Q: What does HSEsol give for MnGaB (space group Cmmm)?
A: The density of states within about 0.2 eV of the Fermi energy is 0.096 states/eV per atom.

Task: estimate the r2SCAN+D3(BJ) result for the (110) Ga₂PSb surface (space group I-42d) (slab thickness = 12.3 Å).
Answer: electron affinity 4.0 eV

Q: What does MACE-MPA-0 (machine-learned potential) give for SrCaCo₄Ga₂B₂ (space group C2)?
A: The Hill shear modulus is 38.82 GPa, the Hill Young's modulus EH is 103.2 GPa, the highest Γ-point phonon frequency of the simulation cell is 456.2 cm^-1, the VRH Poisson's ratio is 0.329, the longitudinal wave velocity of the polycrystalline aggregate is 5.182 km s⁻¹ and the S-wave velocity of the polycrystalline material is 2.615 km s⁻¹.

Q: What does DFT-PBEsol give for Ta substituting for Ti in Ti4Ir7Si6 (space group Im-3m) (1 in 8)?
A: The unit-cell edge length a is 7.858 angstrom, the ⟨d⟩ from the doped site to its 12 NNs is 2.809 angstrom and the volumetric strain based on volume per atom is 0.317 %.

Task: estimate the PBEsol+DMFT result for BaIrRhO₆ (space group P312).
Answer: largest screened d-shell local moment in the paramagnetic phase 0.043 Bohr magnetons and largest equal-time local magnetic moment of any d shell 1.282 Bohr magnetons

Q: What does DFT-PBEsol give for Se incorporated on the Ag sublattice (SeAg) in orthorhombic AgCNS (1/8 substitution)?
A: The unit-cell edge length a is 7.323 angstrom, the b is 10.94 angstrom, the cell length c is 3.913 angstrom, the mean nearest-neighbor distance dNN of the dopant site is 1.808 angstrom and the volumetric strain based on volume per atom is -0.914 %.

Q: What does DFT-PBEsol give for Hg incorporated on the Zn sublattice (HgZn) in Sc₃Cu₂Zn₃ (space group P-62m) (1/9 substitution)?
A: The energy of substitution is -0.3 eV.

Task: estimate the SevenNet-0 (machine-learned potential) result for MgNbCo₂ (space group Fm-3m).
Answer: E_f -0.1 eV atom⁻¹

Q: What does DFT-r2SCAN give for Ta incorporated on the Ti sublattice (TaTi) in SnB₂TiO₆ (space group R-3) (1/4 substitution)?
A: The net spin magnetic moment per cell is 1 Bohr magnetons and the largest local magnetic moment (spin contribution) is 0.466 Bohr magnetons.

Task: estimate the DFT-HSE06 result for Pb incorporated on the W sublattice (PbW) in 2H-WTe₂ (1/8 substitution) (remark: doubtful: a hybrid seldom loses a moment, so this one has probably kept a false state from its start).
Answer: theoretical E_LUMO − E_HOMO 0.000 eV, net spin magnetic moment per cell 0.000 Bohr magnetons and largest local magnetic moment (spin contribution) 0.000 Bohr magnetons

Task: estimate the DFT-HSE06 result for Si incorporated on the Al sublattice (SiAl) (site 1 of 4) in Al₇P₆As (space group Imm2) (1/14 substitution).
Answer: theoretical largest gap near EF 1.926 eV and theoretical E_LUMO − E_HOMO 0.000 eV

Q: What does DFT-r2SCAN give for a neutral Hf vacancy (VHf) (4-fold site) in Hf₅Sb₃ (space group Fmmm) (supercell of 32 atoms, under hafnium-rich conditions)?
A: The E_f is 1.0 eV.

Q: What does WC give for the (11-20) RuNi₂Cu₂ surface (space group R-3m) (slab thickness = 8.9 Å) (remark: doubtful: it includes the strain energy of another functional's geometry)?
A: The surface energy γ is 2.7 J/m^2.

Task: estimate the DFT-HSE06 result for Nb2TiVO8 (space group Imm2).
Answer: density of states within about 0.4 eV of the Fermi energy 0.143 states/eV per atom, spin polarization around the Fermi energy 96.37 % and largest local magnetic moment (spin contribution) 1.765 Bohr magnetons

Task: estimate the optPBE-vdW result for MoWRh₆Al₄ (space group I4/mmm).
Answer: density of states within about 0.4 eV of the Fermi energy 0.435 states/eV per atom and mixing energy relative to WRh₃Al₂ and MoRh₃Al₂ in the P4/mmm structure -1.670 meV atom⁻¹

Q: What does DFT-r2SCAN give for Sn2Ge5C (space group Pm)?
A: The density of states within about 0.4 eV of the Fermi energy is 0.136 states/eV per atom.

Q: What does DFT-r2SCAN give for a neutral Ga vacancy (VGa) (12-fold site) in ErCoGa₅ (space group P4/mmm) (28-site supercell, all Δμ = 0 relative to the elemental phases) (remark: doubtful: it includes the strain energy of another functional's geometry)?
A: The E_f is 1.5 eV.

Q: What does EV93 give for Pb4Sn2S2TeSe3 (space group Amm2)?
A: The orientationally averaged effective hole mass (harmonic average) is 0.366 m_0.

Q: What does SevenNet-0 (machine-learned potential) give for YNbN2 (space group Pnma)?
A: The E_f is -1.4 eV atom⁻¹.

Task: estimate the SevenNet-l3i5 (machine-learned potential) result for Mg incorporated on the Ag sublattice (MgAg) in AgHg₂BSe₄ (space group I-4) (1/4 substitution).
Answer: energy of substitution -2.1 eV

Task: estimate the DFT-HSE06 result for the (100) W₅Ag₃ surface (space group Immm) (slab thickness = 8.3 Å) (remark: doubtful: it includes the strain energy of another functional's geometry).
Answer: surface energy γ 2.6 J/m^2

Q: What does SevenNet-0 (machine-learned potential) give for CsRbSe (space group P4/nmm)?
A: The atomic volume is 48 Å^3/atom.

Task: estimate the DSH result for Al3PAsSb (space group C2221).
Answer: theoretical largest gap near EF 1.891 eV and theoretical E_LUMO − E_HOMO 1.891 eV

Task: estimate the TM result for HfNiSi₂ (space group P4/nmm).
Answer: theoretical Eg 0.0 eV